According to HSE06, P on Si's site next to interstitial H in α-quartz SiO2 (space group P3221) (charge -1, spin 1/2, about C1 symmetry, nucleus: P with 1 H at 1.44 Å and 4 O at 1.67 to 1.77 Å, part of the defect and with the most spin) (remark: this charge is never the stable one; the isotropic part lacks core polarization) has a smallest-magnitude principal value of the ³¹P hyperfine tensor of 2391 MHz, an intermediate-magnitude principal value of the ³¹P hyperfine tensor of 2401 MHz and a largest-magnitude eigenvalue of A(³¹P) of 2847 MHz.